r²SCAN with a full core hole run on non-crystalline In–Ga–Zn oxide with [In]:[Ga]:[Zn] = 3:2:1, O atom (of a hydroxyl; neighbours Ga at 2.02 Å (which has 5 O), In at 2.17 Å (6 O), In at 2.21 Å (6 O); H at 0.994 Å; 0.99 Å from the defect) at interstitial H (charge +1; as a hydroxyl; nearest metals Ga at 2.4 Å, Ga at 2.6 Å, Ga at 2.6 Å, In at 2.6 Å and In at 2.9 Å) (remark: such values missed their lab check; a learned potential made the glass) finished: oxygen K-edge absorption threshold shift ΔE relative to the same atom in the absence of the defect = 2.15 eV, centre-of-gravity shift of the O K-edge absorption spectrum with respect to the same atom in the defect-free cell = 1.28 eV
LAK with a full core hole on r²SCAN geometries run on amorphous InGaZnO4 of low density (4.75 g/cm³), O atom (of a hydroxyl; neighbours In at 2.13 Å (which has 5 O), In at 2.14 Å (6 O); H at 0.965 Å; 0.96 Å from the defect) at interstitial H (charge +1; as a hydroxyl; nearest metals In at 2.6 Å, In at 2.7 Å, Zn at 3.0 Å, Zn at 3.6 Å and Zn at 3.8 Å) (remark: such values missed their lab check; a learned potential made the glass) finished: oxygen K-edge absorption threshold shift ΔE relative to the same atom in the absence of the defect = 1.59 eV, centre-of-gravity shift of the O K-edge absorption spectrum with respect to the same atom in the defect-free cell = 0.79 eV
r²SCAN with half a core hole run on amorphous Ga-Zn oxide (Ga:Zn = 1:5), O atom (of a hydroxyl; neighbours Zn at 1.98 Å (which has 4 O), Zn at 2.07 Å (5 O), Zn at 2.40 Å (5 O); H at 0.977 Å; 0.98 Å from the defect) at interstitial H (charge +1; as a hydroxyl; nearest metals Zn at 2.4 Å, Zn at 2.5 Å, Zn at 2.6 Å, Zn at 2.8 Å and Zn at 2.8 Å) (remark: such values missed their lab check; a learned potential made the glass) finished: oxygen K-edge absorption threshold shift ΔE relative to the same atom in the absence of the defect = 1.77 eV, centre-of-gravity shift of the O K-edge absorption spectrum with respect to the same atom in the defect-free cell = 1.15 eV
r²SCAN with half a core hole run on amorphous Ga-Zn-O with Ga:Zn = 5:1, O atom (neighbours Ga at 1.82 Å (which has 5 O), Zn at 1.89 Å (4 O), Zn at 1.99 Å (3 O); 2.48 Å from the defect) at an O vacancy (charge 0; the missing O was bonded to 2 Ga and 2 Zn; nearest metals Zn at 1.6 Å, Ga at 1.6 Å, Zn at 2.2 Å, Ga at 2.3 Å and Ga at 3.2 Å) (remark: such values missed their lab check; a learned potential made the glass) finished: oxygen K-edge absorption threshold shift ΔE relative to the same atom in the absence of the defect = -0.41 eV, centre-of-gravity shift of the O K-edge absorption spectrum with respect to the same atom in the defect-free cell = -0.79 eV
LAK with a full core hole on r²SCAN geometries run on non-crystalline In–Ga–Zn oxide with [In]:[Ga]:[Zn] = 2:2:1, O atom (of a hydroxyl; neighbours In at 2.32 Å (which has 6 O), In at 2.34 Å (5 O), In at 2.35 Å (6 O); H at 0.989 Å; 0.99 Å from the defect) at interstitial H (charge +1; as a hydroxyl; nearest metals In at 2.7 Å, Zn at 2.9 Å, In at 3.0 Å, Zn at 3.0 Å and In at 3.0 Å) (remark: such values missed their lab check; a learned potential made the glass; includes a lasting rearrangement of the glass) finished: oxygen K-edge absorption threshold shift ΔE relative to the same atom in the absence of the defect = 1.40 eV, centre-of-gravity shift of the O K-edge absorption spectrum with respect to the same atom in the defect-free cell = 1.05 eV
r²SCAN with half a core hole run on amorphous Ga-Zn oxide (Ga:Zn = 1:2), O atom (neighbours Ga at 1.86 Å (which has 4 O), Ga at 1.91 Å (3 O), Zn at 1.99 Å (4 O); 2.02 Å from the defect) at an O vacancy (charge 0; the missing O was bonded to 1 Ga and 3 Zn; nearest metals Ga at 1.4 Å, Zn at 2.0 Å, Zn at 2.4 Å, Zn at 2.5 Å and Ga at 3.4 Å) (remark: such values missed their lab check; a learned potential made the glass; includes a lasting rearrangement of the glass) finished: oxygen K-edge absorption threshold shift ΔE relative to the same atom in the absence of the defect = -0.68 eV, centre-of-gravity shift of the O K-edge absorption spectrum with respect to the same atom in the defect-free cell = -0.39 eV